First-principles data

Calculations on a free-standing (110) film of 6 cation layers cut from tetragonal (P42/nmc) Hf0.5Zr0.5O2 (indexed on a 3.6 × 3.6 × 5.2 Å cell, Hf and Zr in alternate planes, with 2 × (O added as a peroxide) on each face per 26 Å² cell) with HSE06 on r²SCAN+rVV10 geometries (remark: this method missed its lab check; it may have no barrier to the lower form; only metastable; the k-mesh can miss a band edge) yield an IP (bulk VBM, average of both sides) of 9.21 eV. With one-shot HSE06 on r²SCAN+rVV10 orbitals and geometries, we obtain for a free-standing (211) film of 5 cation layers cut from antipolar orthorhombic (Pbca) ZrO2 (indexed on a 10.1 × 5.3 × 5.1 Å cell, with 3 HF taken up on each face per 91 Å² cell) (remark: not checked against measurements; sensitive to the arrangement of H; the k-mesh can miss a band edge) an E<sub>vac</sub> − E<sub>VBM</sub> averaged over both surfaces of 7.92 eV, an electron affinity averaged over both surfaces of 2.29 eV and a calculated band-gap energy (counting any surface states) of 5.63 eV.